DFT results

| crystal | symmetry | method | effective mass of electrons [m_e] |
|---|---|---|---|
| AlAsO4 | Cmmm | HSE12 | 0.33 |